Computed values

| Crystal | Space group | Case | Functional | Remark | Result |
|---|---|---|---|---|---|
| GaAlBi2 | P3m1 | -2.4% uniaxial strain along [0001] | GGA-PBEsol | doubtful: the k-mesh, or the interpolation on it, may be too coarse | density of states within about 0.2 eV of the Fermi level 0.048 states/eV per atom |
| MoRuSi (molybdenum ruthenium silicide) | No. 216 | - | r2SCAN+rVV10 | doubtful | density of states within about 0.2 eV of the Fermi level 0.097 states/eV per atom |
| Ba-Pt compound BaPt5 | No. 191 | under biaxial strain of -1.5% in the (0001) plane | r²SCAN | - | density of states within about 0.2 eV of the Fermi level 0.567 states/eV per atom; energy relative to the unstrained cell 6.766 meV/atom; mean in-plane stress, positive in tension -3.638 GPa |
| Ta4CrC5 | R-3m | - | WC | - | density of states within about 0.2 eV of the Fermi level 0.325 states/eV per atom; spin polarisation near the Fermi level 10.36 %; largest spin moment on one atom 1.880 μB |
| Pd-Au-Ag compound PdAuAg6 | No. 123 | uniaxial [001] strain of -1% | r²SCAN | - | density of states within about 0.2 eV of the Fermi level 0.220 states/eV per atom; energy relative to the unstrained cell 0.113 meV/atom; uniaxial stress, positive in tension -0.378 GPa |
| cubic perovskite SrNbO3 | No. 221 | - | GGA-PBEsol | - | density of states within about 0.2 eV of the Fermi level 0.233 states/eV per atom; shear modulus (Hill average) 86.25 GPa; Young's modulus (Hill average) 224.6 GPa; elastic constant C11 373.6 GPa; elastic constant C12 96.55 GPa; elastic constant C44 62.18 GPa |
| NaPbAs | P42/mmc | - | optB88-vdW | - | density of states within about 0.2 eV of the Fermi level 0.275 states/eV per atom |
| CoSe | P63/mmc | - | GGA-PBE | - | density of states within about 0.2 eV of the Fermi level 0.903 states/eV per atom |
| Zr2Ta3N5 (zirconium tantalum nitride) | No. 166 | - | r2SCAN+SOC | doubtful | density of states within about 0.2 eV of the Fermi level 0.415 states/eV per atom |
| HfTe2 (hafnium telluride) | No. 164 | under biaxial strain of +1% in the (0001) plane | rev-vdW-DF2 | - | density of states within about 0.2 eV of the Fermi level 0.207 states/eV per atom; mean Fermi velocity 3.812 10⁵ m/s; energy relative to the unstrained cell 1.666 meV/atom; mean in-plane stress, positive in tension 0.900 GPa |
| PtMoS4 | P-6m2 | - | LDA | - | density of states within about 0.2 eV of the Fermi level 0.537 states/eV per atom |
| Co-Ni compound Co2Ni | No. 8 | uniaxial [001] strain of +3% | r²SCAN | - | density of states within about 0.2 eV of the Fermi level 0.837 states/eV per atom; spin polarisation near the Fermi level -69.52 %; largest spin moment on one atom 1.910 μB; energy relative to the unstrained cell 7.330 meV/atom; uniaxial stress, positive in tension 7.334 GPa |
| SnSi3C2Ge2 | No. 8 | - | GGA-PBE | - | density of states within about 0.2 eV of the Fermi level 0.099 states/eV per atom |
| Zr3Fe4Sb2 (zirconium iron antimonide) | No. 189 | external pressure of 3 GPa | GGA-PBEsol | - | density of states within about 0.2 eV of the Fermi level 0.806 states/eV per atom |
| W2N (tungsten nitride) | No. 162 | under biaxial strain of -2% in the (0001) plane | optB88-vdW | - | density of states within about 0.2 eV of the Fermi level 0.695 states/eV per atom; mean in-plane stress, positive in tension -1.312 GPa |
| Cu-Ni-Zn compound CuNi3Zn4 | No. 139 | - | r²SCAN | - | density of states within about 0.2 eV of the Fermi level 0.352 states/eV per atom |
| Ag-Cu-Ni-Sn compound Ag2Cu3NiSn2 | No. 6 | under biaxial strain of +3% in the (100) plane | WC | - | density of states within about 0.2 eV of the Fermi level 0.374 states/eV per atom |
| CuInO2 | P4mm | at 3 GPa | GGA-PBE | - | density of states within about 0.2 eV of the Fermi level 0.315 states/eV per atom; mean Fermi velocity 5.438 10⁵ m/s |
| Hf2CSi | R-3m | at 8 GPa | r²SCAN | - | density of states within about 0.2 eV of the Fermi level 0.300 states/eV per atom |
| Ti-Ru-Al compound TiRu2Al | No. 123 | - | r²SCAN | - | density of states within about 0.2 eV of the Fermi level 0.607 states/eV per atom; mean Fermi velocity 3.889 10⁵ m/s |
| W4MnFeB4 (tungsten manganese iron boride) | No. 83 | - | GGA-PBE | - | density of states within about 0.2 eV of the Fermi level 0.415 states/eV per atom; spin polarisation near the Fermi level -19.43 %; largest spin moment on one atom 1.820 μB |
| HfNbO4 (hafnium niobium oxide) | No. 115 | - | GGA-PBE | - | density of states within about 0.2 eV of the Fermi level 0.665 states/eV per atom |
| WC-type MoP | - | under biaxial strain of -0.5% in the (0001) plane | r²SCAN | - | density of states within about 0.2 eV of the Fermi level 0.360 states/eV per atom; mean Fermi velocity 6.577 10⁵ m/s; energy relative to the unstrained cell 0.955 meV/atom; mean in-plane stress, positive in tension -2.048 GPa |
| LaIr3Si2 (lanthanum iridium silicide) | No. 191 | - | r2SCAN+rVV10 | - | density of states within about 0.2 eV of the Fermi level 0.291 states/eV per atom |